Calculated properties

InAlP2 (P-4m2) with Mg on 6.25% of the In sites (6.8×10²⁰ cm⁻³), ordered alloy, periodic array of neutral dopants, at the undoped r2SCAN lattice, no spin-orbit coupling by TASK on r2SCAN geometries (remark: not checked against measurements) => dopant scattering potential for holes (rms matrix element times cell volume, between states 0.55 Å⁻¹ apart and 0.19 eV from the band edge) 32 eV Å³
Pca2₁ Hf0.5Zr0.5O2 with 3.12% Sr on cation sites, compensated by vacancies on 1.56% of O sites, (111) film at 0% biaxial strain, one quasi-random Zr16Hf15SrO63 cell, uniform polarization reversal with oxygen crossing the cation planes, through Pbcm by HSE06 on r2SCAN+rVV10 geometries (remark: not checked against measurements) => switching barrier 173.8 meV per formula unit
the reaction Ir(CH2CHCH2)3* → Ir(CH2CHCH2)2* + CH2CHCH2* on Ir(111) precovered with 5.6 NH per nm², 1.61 nm² cell by harmonic transition-state theory on optB88-vdW//rev-vdW-DF2 (remark: the same calculation in rev-vdW-DF2 missed its lab check on clean surfaces' barriers; the layer has a lower arrangement that the search missed; the search may have missed a lower arrangement of the layer; no saddle, and the path may rise further; may be too fast, as any rise to the separated fragments isn't counted) => log10 of the forward rate constant in s⁻¹ (200 °C) 3.8, log10 of the forward rate constant in s⁻¹ (300 °C) 5.2, log10 of the forward rate constant in s⁻¹ (400 °C) 6.2
MgAl2O4 spinel, strontium-for-magnesium substitution by DD-RSH-CAM (remark: a charge may not be stable; the host's gap may be too wide) => transition level above valence band (+2/+1) 1.77 eV, transition level below conduction band (+2/+1) 7.47 eV, transition level above valence band (+1/0) 1.78 eV, transition level below conduction band (+1/0) 7.46 eV
ZrSi2 in Cmcm, vacancy-mediated migration of vanadium, on Zr's site, paired with a vacancy of Zr, axes c < a < b, rich limits set by the pure elements or spontaneous vacancies, ignoring other compounds by optB86b-vdW on r2SCAN geometries (remark: the same calculation in r2SCAN missed its lab check; an upper bound; diffusion in real samples may be far faster) => activation energy of diffusion with equilibrium vacancies (Zr-rich) 7.66 eV, activation energy of diffusion with equilibrium vacancies (Si-rich) 5.65 eV
the aqueous cleavage of the Mo-N bond of MoO2(OH)-NHMoO2OH (a cluster model of the oxidised surface of a nitride of Mo) by acid hydrolysis with H3O⁺, 3 further explicit waters, etchant at 1 mol/L, hydrolysis by r2SCAN-D4/SMD//B3LYP-D4 (remark: this method missed its lab check; includes the metal's uptake of water; the metal may hold too few waters; forms with a further bridge, which can be much lower, were left out) => Gibbs energy of the reactant complex relative to the separated reactants (25 °C) -6.1 kJ/mol, Gibbs energy of the transition state relative to the separated reactants (Mo-N breaks, 25 °C) 24.3 kJ/mol, Gibbs energy of the product complex relative to the separated reactants (25 °C) -62.7 kJ/mol
a-Al2O3 on a-InGaZnO4, O vacancy (charge 0; 0.2 Å into the amorphous InGaZnO4 from the interface; nearest its centre are Ga at 1.5 Å, Zn at 1.6 Å and Al at 2.2 Å) in a stack by PBEsol on HSE06 geometries (remark: atoms' shifts narrowly missed their lab check; one small model of the interface) => initial-state Ga 2p binding-energy shift caused by the defect (one atom 1.5 Å from the defect's centre) -0.01 eV, initial-state Zn 2p binding-energy shift caused by the defect (one atom 1.6 Å from the defect's centre) 0.60 eV, initial-state Al 2p binding-energy shift caused by the defect (one atom 2.2 Å from the defect's centre) 0.13 eV, initial-state O 1s binding-energy shift caused by the defect (one atom 2.3 Å from the defect's centre) 0.00 eV, initial-state O 1s binding-energy shift caused by the defect (one atom 2.5 Å from the defect's centre) 0.52 eV, initial-state Al 2p binding-energy shift caused by the defect (one atom 2.6 Å from the defect's centre) 0.02 eV
INT-2 in the H2O2-driven aqueous oxidation of the In-As bond of In(OH)2(H2O)-AsH2 representing InAs, 1 further explicit water, etchant at 1 mol/L, multistep oxidation; at this point: with the bond whole and a new group other than water on the metal after the oxidant has split by B3LYP-D4/C-PCM => In-As distance (bond to the leaving group) 2.729 Å
(0001) surface of AlN with three fluorine atoms for every four outermost aluminum atoms, surface Al atom (bonded to 3 N, and to F of the adsorbate; 1.8 Å below the adsorbate-free surface's top heavy atom) beside intact adsorbed HF, coverage 1.00 per nm² by HSE06 ΔSCF on r2SCAN+rVV10 geometries (remark: its lab check passed, but had no case like this; the slab has an unscreened polarization field; partly dissociated, with a bond stretched by over 18%; the slab's own field lowers the top's lines by roughly 0.55 eV against the substrate's; its calibration, in a metal, may not carry over; a bond of the surface opens) => core-level Al 2p3/2 binding energy (from the vacuum level of the adsorbate-free surface, calibrated to one measured line) 80.49 eV
In dopant at the coincidence-site-lattice interface between Cu(111) and two stacked graphene sheets, one solute atom per 0.66 nm², matched at 12:13 surface cells, rotated by 16.1°, graphene strained by -1.5% and -1.5% by RPBE+D4 (remark: not checked against measurements; an idealized interface, with no sites tried inside the graphene) => segregation energy from a substitutional site in bulk Cu (negative if bound) (most stable site) -1.13 eV
V_N + H near the Al2SiO5/GaN(0001) interface, 1.5 Å into the GaN from interface 1, the Ga face, (0001), of GaN against Al2SiO5 by HSE06 (remark: one site in one model; the defect moves or rebonds away from this site; includes a wider rearrangement of the stack; the passivant doesn't stay bonded at the defect; its depth differs with its charge; not checked against measurements) => binding energy (positive if bound) relative to a free H atom (charge +3 before and after) 0.75 eV, binding energy (positive if bound) relative to a free H atom (charge +2 before and after) 2.52 eV, binding energy (positive if bound) relative to a free H atom (Fermi level at the VBM of GaN) 3.45 eV, binding energy (positive if bound) relative to a free H atom (Fermi level at mid-gap of GaN) 1.84 eV
Au at the Ru(0001)/TiN(111) coincidence interface with Ti-terminated TiN, one solute atom per 1.01 nm², matched at 16:13 surface cells, rotated by 13.9°, TiN strained by 0.3% and 0.3% by r2SCAN (remark: this method missed its lab check; an idealized interface, with no sites tried inside the TiN; the conductor would break within itself first) => Rice-Wang change in the work of separation per solute atom (negative if embrittling) (solute on the Ru fracture surface) -0.69 eV, change in the work of separation per area (solute on the Ru fracture surface) -0.11 J/m²
4H-SiC, pair made of a carbon interstitial and a scandium-for-silicon substitution, on the quasi-cubic site of Si, net spin 1 μB at charge 0 and 0 μB at charge -1, in a metastable form at charge -1 by r2SCAN (remark: this method missed its lab check) => transition level above valence band (0/-1) 1.70 eV, transition level below conduction band (0/-1) 0.91 eV
the reaction Al(N(CH3)2)(CH3)* → Al(CH3)* + N(CH3)2* on Al-terminated D023-ZrAl3(110) by harmonic transition-state theory on r2SCAN+rVV10//rev-vdW-DF2 (remark: the same calculation in rev-vdW-DF2 missed its lab check on barriers) => log10 of the forward rate constant in s⁻¹ (200 °C) 5.1, log10 of the forward rate constant in s⁻¹ (300 °C) 6.5, log10 of the forward rate constant in s⁻¹ (400 °C) 7.5, log10 of the backward rate constant in s⁻¹ (300 °C, per site at unit coverages) 5.0
MgO, cadmium-for-magnesium substitution, charge +1, spin 1/2, about D2h symmetry, nucleus: Mg with 6 O at 2.05 to 2.12 Å, 2.12 Å from the atom with the most spin, mean of 2 alike by HSE06 => quadrupole coupling eQVzz/h of ²⁵Mg 1.84 MHz, field-gradient asymmetry η 0.02, net spin on the atom (in its Voronoi cell) 0.005 electrons, net p spin on the atom (in its PAW sphere) 0.001 electrons, net d spin on the atom (in its PAW sphere) 0.001 electrons
h-BN, pair made of a carbon-for-nitrogen substitution and a carbon-for-boron substitution, at the measured lattice, charge -1, spin 1/2, about C2v symmetry, nucleus: B with 2 N at 1.46 to 1.47 Å and 1 C at 1.48 Å, 2.51 Å from the atom with the most spin, mean of 2 alike by HSE06 => quadrupole coupling eQVzz/h of ¹¹B 3.44 MHz, field-gradient asymmetry η 0.57, net spin on the atom (in its Voronoi cell) 0.070 electrons, net s spin on the atom (in its PAW sphere) 0.003 electrons, net p spin on the atom (in its PAW sphere) 0.036 electrons
HCHO* dissociation to CH2* + O* on N(CH3)2/Mo(110) with 4.5 N(CH3)2 species/nm², 1.12 nm² cell by r2SCAN+rVV10//rev-vdW-DF2 (remark: the same calculation in rev-vdW-DF2 missed its lab check on clean surfaces' barriers; the layer rearranges into a higher form than its reference, and a lower one may exist; any barrier to entering the layer is left out) => energy of the transition state relative to the gas-phase reactant -1.32 eV
a-InGaZnO (In:Ga:Zn = 10:1:1), O atom (bonded to 2 In and 1 Ga; 3.73 Å from the defect) at interstitial H (charge +1; as a hydroxyl; nearest metals In at 2.6 Å, In at 2.6 Å, Zn at 2.7 Å, In at 2.8 Å and In at 3.3 Å) by LAK on r2SCAN geometries (remark: such values missed their lab check; a learned potential made the glass) => quadrupole coupling C_Q of ¹⁷O 3.91 MHz
NH2 adsorbed on Rh(211) precovered with 1.7 (MeCp) per nm², 1.78 nm² cell by rev-vdW-DF2 (remark: the layer has a lower arrangement that the search missed) => shortest bond from adsorbate N to surface Rh 2.05 Å, N-H bond length within the adsorbate 1.02 Å
Ni(CH2CHCH2)Cp adsorbed on Ni-terminated δ-Ni2Si(100) (axes b < a < c) precovered with 22.9 Ni per nm², 1.05 nm² cell by optB88-vdW//rev-vdW-DF2 (remark: the same calculation in rev-vdW-DF2 missed its lab check on clean surfaces) => formation energy (against Ni(CH2CHCH2)Cp(g)) -3.84 eV, change in adsorption energy from the clean surface (positive if weaker) -0.73 eV
bixbyite In2O3 in Ia-3, phosphorus-for-oxygen substitution, charge +3, P relaxed off the site, like an interstitial beside a vacancy, no free-carrier scattering, 1e20 defects/cm³ by PBEsol (partly with r2SCAN force constants) + T-matrix and Boltzmann transport (remark: the same calculation in r2SCAN missed its lab check on dopants that give free carriers; the defect's scattering is probably a little low) => mean phonon-defect scattering rate from the force-constant change alone (0.5 THz) 0.68 ns⁻¹, mean phonon-defect scattering rate from the force-constant change alone (1 THz) 18 ns⁻¹, mean phonon-defect scattering rate from the force-constant change alone (1.5 THz) 190 ns⁻¹, mean phonon-defect scattering rate from the force-constant change alone (2 THz) 240 ns⁻¹, mean phonon-defect scattering rate from the force-constant change alone (3 THz) 170 ns⁻¹, mean phonon-defect scattering rate from the force-constant change alone (4 THz) 160 ns⁻¹
SiO2 over Si3N4, N atom (bonded to 1 H at 1.01 Å and 2 Si at 1.70 to 1.74 Å; 5.1 Å from the defect's centre; 2.9 Å into the amorphous Si3N4 from the other interface) at an N vacancy (charge -3; 5.8 Å into the amorphous Si3N4 from the interface) in a stack by r2SCAN ΔSCF on HSE06 geometries (remark: atoms' shifts narrowly missed their lab check; one small model of the interface; atoms move off their sites; a lower structure may be missing) => core-level N 1s binding-energy shift (relative to the mean line inside the amorphous Si3N4 without the defect) -0.26 eV
amorphous In-Ga-Zn oxide (In:Ga:Zn = 2:1:2), In atom (bonded to 5 O; 3.60 Å from the defect) at an O vacancy holding one H (charge +1; as H on metal; the missing O was bonded to 1 Ga and 3 Zn; nearest metals Zn at 2.0 Å, Zn at 2.2 Å, Ga at 2.3 Å, Zn at 2.7 Å and Zn at 3.3 Å) by HSE06 on r2SCAN geometries (remark: such values missed their lab check, which had only other elements; a learned potential made the glass) => quadrupole coupling C_Q of ¹¹⁵In -245 MHz
monolayer MgBr2 on monolayer HfSe2 (parallel, AbC BcA stacking), sites lettered from the bottom, anions in capitals, strained to a common lattice by rev-vdW-DF2 (remark: not checked against measurements) => valence band maximum relative to the vacuum above -5.674 eV, conduction band minimum relative to the vacuum above -5.066 eV